NaSr2AcSe4 in P2/m; r²SCAN; m$_{h}$* (harmonic average over directions): 0.746 mₑ; highest phonon frequency at q = 0 for the cell used in the calculation: 166.9 cm-1